First-principles data

Calculations on a H_i-Cl_C pair in 4H-SiC (C site with quasi-cubic stacking, spin magnetic moments of 1 μB in the +1 charge state and 0 μB in the 0 charge state, with the 0 state in a metastable atomic configuration) with HSE06 (remark: depends on the cell's size; such values missed their lab check) yield an emission FWHM at 0 K for hole capture in charge state 0 of 0.46 eV.
Calculations on a Ca_Ga-B_Ga pair in gallium nitride GaN (total spin moment of 2 μB in the +1 charge state and 1 μB in the 0 charge state) with HISS (remark: the same atoms are lower as another defect; such values missed their lab check) yield a PL FWHM (0 K, electron capture, initial charge +1) of 0.44 eV.
Calculations on a Te_Si-Se_Si pair in Si (total spin moment of 1 μB in the +1 charge state and 0 μB in the 0 charge state) with DD-r2SCAN (remark: depends on the cell's size; such values missed their lab check) yield a PL FWHM (0 K, electron capture, initial charge +1) of 0.03 eV and an emission FWHM at 0 K for hole capture in charge state 0 of 0.04 eV.
With HSE06, we obtain for a V_O-Lu_Hf pair in monoclinic HfO2 (at the O site with 3 Hf neighbors (average distance 2.08 Å), spin moment 0 μB in the -1 charge state and 1 μB in the -2 charge state) (remark: the pair isn't bound at some charges; the host also self-traps holes; such values missed their lab check) an emission FWHM at 0 K for hole capture in charge state -2 of 0.48 eV.
Calculations on the O_i defect in monoclinic Ga2O3 (total spin moment of 0 μB in the 0 charge state and 1 μB in the -1 charge state, with a metastable structure in the 0 charge state) with DD-r2SCAN (remark: a lower electronic state was found; one charge is never the lowest (negative U); one vibration describes it poorly; the host also self-traps holes; such values missed their lab check) yield an emission FWHM at 0 K for hole capture in charge state -1 of 0.48 eV.
Calculations on the Tc_Al defect in aluminum nitride AlN (total spin moment of 1 μB in the +1 charge state and 0 μB in the 0 charge state) with HSE06 (remark: such values missed their lab check) yield a PL FWHM (0 K, electron capture, initial charge +1) of 0.49 eV and an emission FWHM at 0 K for hole capture in charge state 0 of 0.50 eV.
Calculations on a V_O-Zr_Si pair in α-quartz SiO2 in P3_221, trigonal (total spin moment of 0 μB in the 0 charge state and 1 μB in the -1 charge state) with r2SCAN (remark: such values missed their lab check) yield an emission FWHM at 0 K for hole capture in charge state -1 of 0.60 eV.
With r2SCAN, we obtain for Ga on Hf's site next to a vacancy of O in HfZrO4 in Pc (on the O site with 2 Hf + 1 Zr neighbours at a mean 2.11 Å, net spin 0 μB at charge -1 and 1 μB at charge -2) (remark: the host also self-traps holes; such values missed their lab check) an emission FWHM at 0 K for hole capture in charge state -2 of 0.43 eV.